Simulation summary

* Ag1 Cl4 In1 (C2/m, no. 12), two-dimensional crystal, 1 monolayer: PBE+D3(BJ) ionization energy 6.56 eV